formula  symmetry  case  functional  remark  result
Lu₂Co₃NiSi₄  C222, orthorhombic  -  DFT (PBEsol)  -  density of states within about 0.4 eV of the Fermi level 0.628 states/eV per atom
PbCd3SeTe3  Pmm2  -0.5% biaxial strain in the (001) plane  DFT (PBEsol)  doubtful: two programs disagree under PBEsol  hole mass (harmonic mean over directions) 0.897 m_e
TiAl7  Fm-3m  +2% biaxial strain in the (001) plane, other dimensions held  DFT (PBEsol)  -  density of states within about 0.2 eV of the Fermi level 0.667 states/eV per atom; energy relative to the unstrained cell 8.181 meV/atom; mean in-plane stress, positive in tension 3.948 GPa
BaGe5  P6/mmm  -  DFT (PBEsol)  -  bulk modulus 55 GPa
wurtzite-derived beryllium silicon nitride  -  (010) in-plane biaxial strain of -0.5%  hybrid DFT (HSE06)  -  longest distance from Si to its first shell of neighbours 1.742 Å; strain normal to the (010) plane 0.220 %
Y₄AuAsSe₂  P2/m, monoclinic  +1.6% [010] uniaxial strain  DFT-LDA  -  density of states within about 0.2 eV of the Fermi level 0.576 states/eV per atom
YAuTe2  P-3m1  on the lattice of YAgTe2  DFT (r2SCAN)  -  mean distance to the nearest neighbour 3.048 Å; mean distance from the Au site to its 6 nearest neighbours 3.027 Å
VFe₃  I4/mmm, tetragonal  -  AM05+SOC  doubtful  net magnetic moment 1.4 μB/atom